DFT results

- YSc2InN4 (space group Pmm2), neutral Sc-on-Y antisite, under +2% of biaxial strain in the (001) plane (on the ordered crystal's own axes), 32-atom cell, from the pure elements: optB88-vdW (remark: doubtful: it includes the strain energy of another functional's geometry) energy of formation -0.40 eV
- Au1 Ge1 Sc1 (space group P63mc), neutral Ge vacancy, 36-atom supercell, referenced to the pure elements: r2SCAN meta-GGA (remark: doubtful: it includes the strain energy of another functional's geometry) energy of formation 2.29 eV
- C15 YRh2, neutral Y-on-Rh antisite defect, 24-atom host supercell, Y-rich regime: SevenNet-l3i5 (machine-learned potential) energy of formation 0.30 eV
- Nb2CN (space group R-3m), neutral C-on-N antisite, 28-atom cell, from the pure elements: DFT (PBEsol) energy of formation 1.25 eV
- RuCuAl4 (space group P4/mmm), neutral Cu vacancy, 24-atom cell, from the pure elements: PET-MAD-S 1.6 (machine-learned potential) energy of formation 1.38 eV
- Si (space group P-1), neutral vacancy (site 4 of 4), 32-atom supercell, referenced to the pure elements: GFN1-xTB (tight binding) energy of formation 1.95 eV
- H4 Nb1 Ti1 (space group R-3m), neutral Nb-on-Ti antisite defect, 24-atom supercell, referenced to the pure elements: r2SCAN meta-GGA (remark: doubtful: it includes the strain energy of another functional's geometry) energy of formation 0.84 eV
- CaGaGeH (space group P3m1), neutral H interstitial, 36-atom cell, from the pure elements: rev-vdW-DF2 (remark: doubtful: it includes the strain energy of another functional's geometry) energy of formation 1.16 eV
- Sb6 Se4 Te5 (space group P1), neutral Se-on-Te antisite defect (site 5 of 5), 30-atom supercell, referenced to the pure elements: PBE+D3(BJ) energy of formation -0.42 eV
- BiAsO4 (space group P21/c), neutral O vacancy (site 3 of 4), 24-atom cell, from the pure elements: WC (remark: doubtful: it includes the strain energy of another functional's geometry) energy of formation 1.36 eV
- Ir2 Ni1 Si6 (space group C2/m), neutral Ni vacancy, 36-atom supercell, referenced to the pure elements: r2SCAN meta-GGA (remark: doubtful: it includes the strain energy of another functional's geometry) energy of formation 2.76 eV
- ordered Sn0.5Ge0.5O2 (space group Cmmm), neutral interstitial F, 24-atom supercell, referenced to the pure elements: r2SCAN meta-GGA (remark: doubtful: it includes the strain energy of another functional's geometry) energy of formation 1.28 eV
- ordered GaTe0.75Se0.25 (space group P3m1), neutral Ga-on-Te antisite defect (site 2 of 3), 32-atom supercell, referenced to the pure elements: LAK (remark: doubtful: it includes the strain energy of another functional's geometry) energy of formation 1.97 eV
- Ge1 Si2 (space group P3m1), neutral Si vacancy (site 5 of 8), 48-atom host supercell, Ge-rich regime: DFT-LDA energy of formation 2.97 eV
- Mg2ZrTiS6 (space group R3), neutral Mg vacancy (site 2 of 2), 40-atom cell, from the pure elements: RPBE (remark: doubtful: it includes the strain energy of another functional's geometry) energy of formation 4.53 eV
- Fe1 Ni1 S2 Sb2 (space group Pm), neutral S vacancy (next to 1 Fe, 2 Ni and 1 Sb), 24-atom supercell, referenced to the pure elements: PET-OMat-S (machine-learned potential) energy of formation 2.12 eV
- Ba2 Bi1 Cl2 O4 Sb1 (space group Amm2), neutral Cl vacancy (4-fold site), 30-atom supercell, referenced to the pure elements: DFT (PBEsol) energy of formation 4.02 eV
- In7Te10 (space group R32), neutral Te vacancy (site 5 of 5), 34-atom cell, In-rich: PET-OMat-S (machine-learned potential) energy of formation 1.35 eV
- Ga1 Sb1, neutral interstitial Li, 32-atom host supercell, Sb-rich regime: r2SCAN+D4+SOC (remark: doubtful: it includes the strain energy of another functional's geometry) energy of formation 0.14 eV
- Ba3 Ca1 O9 Ru2 (space group P-3m1), neutral Ba vacancy (site 2 of 2), 30-atom supercell, referenced to the pure elements: DFT (PBE) (remark: doubtful: it includes the strain energy of another functional's geometry) energy of formation 6.10 eV
- CdHgTe2 (space group P3m1), neutral Te vacancy (next to 3 Cd and 1 Hg), 36-atom cell, from the pure elements: DFT (PBEsol) energy of formation 1.81 eV
- Hf3NbO8 (space group I-42m), neutral O vacancy (10-fold site), 24-atom cell, from the pure elements: DFT (PBEsol) (remark: doubtful: it includes the strain energy of another functional's geometry) energy of formation 6.03 eV
- Cl10 Sc7 (space group C2/m), neutral interstitial H, 51-atom host supercell, Cl-rich regime: vdW-DF-C09 (remark: doubtful: it includes the strain energy of another functional's geometry) energy of formation -1.34 eV
- La2Al2I (space group P63/mmc), neutral I vacancy, 30-atom cell, from the pure elements: SevenNet-l3i5 (machine-learned potential) energy of formation 2.88 eV
- Co3In2S2 (space group R-3m), neutral N interstitial, 28-atom cell, from the pure elements: DFT (PBEsol) energy of formation 0.92 eV
- ordered Zn0.25Cd0.75S (space group P-43m), neutral S vacancy, 32-atom supercell, referenced to the pure elements: r2SCAN meta-GGA energy of formation 2.77 eV
- Al2 Ga1 In3 Sb6 (space group P3m1), neutral In-on-Sb antisite defect (next to 4 Al), 36-atom supercell, referenced to the pure elements: SevenNet-l3i5 (machine-learned potential) energy of formation 1.25 eV
- Cu1 Ir1 (space group P-6m2), neutral Cu vacancy, 36-atom host supercell, Ir-rich regime: vdW-DF-C09 (remark: doubtful: it includes the strain energy of another functional's geometry) energy of formation 2.22 eV
- Fe1 Ni6 Pt1 (space group P4/mmm), neutral Ni-on-Pt antisite defect, 32-atom supercell, referenced to the pure elements: PET-OMat-S (machine-learned potential) energy of formation 0.35 eV
- S1 Se3 Ta1 W1 (space group P3m1), neutral Ta vacancy, 24-atom supercell, referenced to the pure elements: optB88-vdW energy of formation 3.48 eV
- hexagonal Laves phase Be2Mo, neutral Mo vacancy, 36-atom host supercell, Be-rich regime: r2SCAN meta-GGA (remark: doubtful: it includes the strain energy of another functional's geometry) energy of formation 3.03 eV
- monoclinic NaOH (space group P21/m), neutral interstitial F, 24-atom supercell, referenced to the pure elements: DFT-LDA (remark: doubtful: it includes the strain energy of another functional's geometry) energy of formation -2.20 eV